Simulation summary

r2SCAN-D4/SMD//B3LYP-D4 with no outer waters gives the aqueous conversion of [HfCl(OH)(H2O)6]²⁺ (dodecahedral, singlet) to [HfCl(OH)(H2O)5]²⁺ (pentagonal bipyramidal, singlet) (balanced by liquid water) (remark: not checked against measurements) a standard free energy change ΔG° at 25 °C of -2.0 kJ mol⁻¹.

r2SCAN-D4/SMD//B3LYP-D4 with no outer waters gives the aqueous conversion of [Ce(H3SiO4)(H2O)7]³⁺ (square antiprismatic, singlet, ligand bound by 1 O, protonated at O ×3) to [Ce(H3SiO4)(H2O)8]³⁺ (tricapped trigonal prismatic, singlet, ligand bound by 1 O, protonated at O ×3) (balanced by liquid water; ligand, in any protonation state: silicate) (remark: not checked against measurements) a standard free energy change ΔG° at 25 °C of 4.5 kJ mol⁻¹.

ωB97M-V/SMD//B3LYP-D4 with no outer waters predicts that the aqueous conversion of [Cd(HO2)(H2O)5]⁺ (octahedral, singlet, ligand bound by 1 O, protonated at O) to [Cd(H2O2)(OH)(H2O)4]⁺ (octahedral, singlet, ligand bound by 1 OH, protonated at O and coordinated O) (balanced by liquid water; ligand, in any protonation state: peroxide) (remark: not checked against measurements; a structure keeps a stray imaginary mode) has a standard free energy change ΔG° at 25 °C of -0.9 kJ mol⁻¹.

PBE0-D3(BJ)/SMD//B3LYP-D4 with no outer waters gives the aqueous conversion of [CrO(O2)2(OH)]⁻ (roughly pentagonal pyramidal, singlet, ligand bound by 4 O) to [CrO2(HO2)(O2)]⁻ (trigonal bipyramidal, singlet, ligand bound by 3 O, protonated at O) (balanced by liquid water; ligand, in any protonation state: peroxide) (remark: not checked against measurements) a standard free energy change ΔG° at 25 °C of -0.7 kJ mol⁻¹.

PBE0-D3(BJ)/SMD//B3LYP-D4 with no outer waters gives the aqueous conversion of [CdCl2(OH)(H2O)2]⁻ (trigonal bipyramidal, singlet) to [CdCl2(OH)(H2O)]⁻ (tetrahedral, singlet) (balanced by liquid water) (remark: not checked against measurements) a standard free energy change ΔG° at 25 °C of -4.3 kJ mol⁻¹.

r2SCAN-D4/SMD//B3LYP-D4 with no outer waters gives the aqueous conversion of [MoO2Cl(OH)(H2O)2] (distorted octahedral, singlet) to [MoO2Cl(OH)] (tetrahedral, singlet) (balanced by liquid water) (remark: not checked against measurements) a standard free energy change ΔG° at 25 °C of 8.4 kJ mol⁻¹.

LC-ωPBE-D3(BJ)/SMD//B3LYP-D4 with no outer waters predicts that the aqueous conversion of [Mn(C2H4O7P2)(H2O)4]²⁻ (octahedral, sextet, ligand bound by 2 phosphoryl O, protonated at alcohol O) to [Mn(C2H5O7P2)(OH)(H2O)2]²⁻ (trigonal bipyramidal, sextet, ligand bound by 2 phosphoryl O, protonated at alcohol O and phosphoryl O) (balanced by liquid water; ligand, in any protonation state: 1-hydroxyethane-1,1-diphosphonate) (remark: not checked against measurements) has a standard free energy change ΔG° at 25 °C of 4.9 kJ mol⁻¹.

LC-ωPBE-D3(BJ)/SMD//B3LYP-D4 with no outer waters predicts that the aqueous conversion of [Sc(C3H2O4)(H2O)4]⁺ (octahedral, singlet, ligand bound by 2 carboxyl O) to [Sc(C3H2O4)(H2O)5]⁺ (capped trigonal prismatic, singlet, ligand bound by 2 carboxyl O) (balanced by liquid water; ligand, in any protonation state: malonate) (remark: not checked against measurements) has a standard free energy change ΔG° at 25 °C of 13.8 kJ mol⁻¹.

LC-ωPBE-D3(BJ)/SMD//B3LYP-D4 with no outer waters gives the aqueous conversion of [Bi(NH3)(H2O)7]³⁺ (dodecahedral, singlet) to [Bi(NH3)(H2O)6]³⁺ (pentagonal bipyramidal, singlet) (balanced by liquid water) (remark: not checked against measurements) a standard free energy change ΔG° at 25 °C of 2.4 kJ mol⁻¹.

PBE0-D3(BJ)/SMD//B3LYP-D4 with no outer waters predicts that the aqueous conversion of [Sn(C2H8NO)(OH)(H2O)3]²⁺ (roughly square pyramidal, singlet, ligand bound by 1 alcohol OH, protonated at amine N and coordinated alcohol O) to [Sn(C2H7NO)(H2O)3]²⁺ (square pyramidal, singlet, ligand bound by 1 alcohol OH and 1 amine N, protonated at coordinated alcohol O) (balanced by liquid water; ligand, in any protonation state: ethanolamine) (remark: not checked against measurements) has a standard free energy change ΔG° at 25 °C of -3.3 kJ mol⁻¹.

ωB97M-V/SMD//B3LYP-D4 with 12 explicit outer waters and a learned potential's vibrations gives the aqueous conversion of [Co(C3H2O4)2(H2O)2]²⁻ (octahedral, quartet, ligand bound by 4 carboxyl O) to [Co(C3H2O4)2(H2O)3]²⁻ (octahedral, quartet, ligand bound by 3 carboxyl O) (balanced by liquid water; ligand, in any protonation state: malonate) (remark: not checked against measurements; unsure by about 10 kJ/mol) a standard free energy change ΔG° at 25 °C of 16.0 kJ mol⁻¹.

LC-ωPBE-D3(BJ)/SMD//B3LYP-D4 with no outer waters predicts that the aqueous conversion of [Zn(C3H4N2)2(H2O)4]²⁺ (octahedral, singlet, ligand bound by 2 ring N, protonated at ring N ×2) to [Zn(C3H4N2)2(H2O)3]²⁺ (trigonal bipyramidal, singlet, ligand bound by 2 ring N, protonated at ring N ×2) (balanced by liquid water; ligand, in any protonation state: imidazole) (remark: not checked against measurements) has a standard free energy change ΔG° at 25 °C of -11.7 kJ mol⁻¹.

LC-ωPBE-D3(BJ)/SMD//B3LYP-D4 with no outer waters gives the formation of trigonal-bipyramidal [CdCl(H2O)4]⁺(aq) from octahedral [CdCl(H2O)5]⁺(aq) (both singlets) (balanced by liquid water) (remark: not checked against measurements) a standard free energy change ΔG° at 25 °C of -2.1 kJ mol⁻¹.

ωB97M-V/SMD//B3LYP-D4 with 12 explicit outer waters and a learned potential's vibrations predicts that the aqueous conversion of [Cu(C6H4O2)(H2O)2] (square planar, doublet, ligand bound by 2 phenolic O) to [Cu(C6H4O2)(H2O)] (T-shaped, doublet, ligand bound by 2 phenolic O) (balanced by liquid water; ligand, in any protonation state: catecholate) (remark: not checked against measurements; unsure by about 10 kJ/mol; a ligand is largely a radical, so the oxidation state is only formal) has a standard free energy change ΔG° at 25 °C of 40.0 kJ mol⁻¹.

r2SCAN-D4/SMD//B3LYP-D4 with no outer waters predicts that the aqueous conversion of [Co(NH3)4(H2O)2]²⁺ (octahedral, quartet) to [Co(NH3)4]²⁺ (tetrahedral, quartet) (balanced by liquid water) (remark: not checked against measurements) has a standard free energy change ΔG° at 25 °C of -5.7 kJ mol⁻¹.

LC-ωPBE-D3(BJ)/SMD//B3LYP-D4 with no outer waters gives the aqueous conversion of [In(C6H4O2)2(H2O)2]⁻ (octahedral, singlet, ligand bound by 4 phenolic O) to [In(C6H4O2)2(H2O)]⁻ (square pyramidal, singlet, ligand bound by 4 phenolic O) (balanced by liquid water; ligand, in any protonation state: catecholate) (remark: not checked against measurements) a standard free energy change ΔG° at 25 °C of 4.6 kJ mol⁻¹.